First-principles data

Q: What does RPBE ΔSCF on r2SCAN+rVV10 geometries give for a C atom (bonded to 2 H and 2 C; one of 2 alike) of intact adsorbed 3-hexyne on Ru(0001), with a full layer of H in fcc hollows (coverage 0.99 per nm²) (remark: not checked against measurements; at best metastable, as a reacted form is lower; a bond of the surface opens)?
A: The core-level C 1s binding-energy shift (relative to C bonded to 2 H and 2 C in gaseous hexyne, after adding the adsorbate-free surface's work function) is -1.84 eV.